{"formula": "YCuSi", "sg": "P6̄m2", "xc": "DFT (r2SCAN)", "modulus of rigidity (G) [GPa]": 58.7, "Young's modulus [GPa]": 148, "Poisson ratio": 0.26, "volumetric mass density [g/cm3]": 5.31, "bulk modulus (K) [GPa]": 100, "universal anisotropic index": 0.14}
{"formula": "Tl6UO12", "sg": "R-3", "xc": "DFT (r2SCAN)", "modulus of rigidity (G) [GPa]": 34.9, "Young's modulus [GPa]": 96.2, "Poisson ratio": 0.38, "volumetric mass density [g/cm3]": 10.2, "bulk modulus (K) [GPa]": 133, "universal anisotropic index": 0.82}